Calculated properties

Q: What does HSEsol give for double perovskite Ba₂MgWO₆ (Fm3̄m) (remark: the highest polar mode's)?
A: The long-wavelength transverse optical (TO) phonon frequency is 613 1/cm.